DFT results

initially clean ZrN(100) after adsorption of 7.2 Br atoms per nm², simulation cell with a 0.84 nm² cross-section parallel to the surface
functional: r²SCAN+rVV10
initial mean Bader charge of surface Zr later bonded to 1 added Br: 1.99 e
final-state mean Bader charge of surface zirconium bonded to 1 added Br: 2.20 e
pre-modification average Zr–N back-bond distance (bonds that remain unbroken) at surface Zr sites that bind 1 added Br: 2.268 Å
mean Zr–N back-bond length after modification, intact back bonds of surface Zr bonded to 1 added Br: 2.296 Å

SrTiO3(001) (tetragonal, SrO-terminated), bare before adsorption of 5.0 HBr per nm², simulation cell with a 1.21 nm² cross-section parallel to the surface
functional: r²SCAN+rVV10
remark: a rebuilt layer, which a real surface needn't reach
initial mean Bader charge of surface Sr later bonded to 1 added Br: 1.61 e
final-state mean Bader charge of surface strontium bonded to 1 added Br: 1.60 e
pre-modification average Sr–O back-bond distance (bonds that remain unbroken) at surface Sr sites that bind 1 added Br: 2.674 Å
mean Sr–O back-bond length after modification, intact back bonds of surface Sr bonded to 1 added Br: 2.677 Å